Computed values

amorphous Si3N4 surface with 4.3 NH2 nm⁻² and 4.3 NH nm⁻², HfCl4 adsorbed on a full inhibitor layer of acetylacetone (enol) (bound by Hacac + NH2* → C5H7O2* + NH3; 3.4 per nm²), supercell area of 1.16 nm² / transition-state theory on rev-vdW-DF2//r2SCAN+rVV10 (remark: not checked against measurements; one patch of a glass that a learned potential made; the slab has a lower form; with estimated vibrations) / activation energy of non-dissociative desorption at 250 °C (Arrhenius): 1.29 eV / log10 of the rate coefficient for molecular desorption in s⁻¹ at 150 °C: 3.4 / log10 of the rate coefficient for molecular desorption in s⁻¹ at 250 °C: 6.3 / log10 of the rate coefficient for molecular desorption in s⁻¹ at 350 °C: 8.3